DFT results

[rev-vdW-DF2] MoCp(CO)2(NO) adsorbed on Mo(321) precovered with 10.8 NH per nm², simulation cell of 1.67 nm² in the surface plane (remark: the surface itself rearranges; an adsorbed state may be short-lived; it may split as it lands): r(Mo–N) within the adsorbate = 1.94 Å, r(N–O) within the adsorbate = 1.30 Å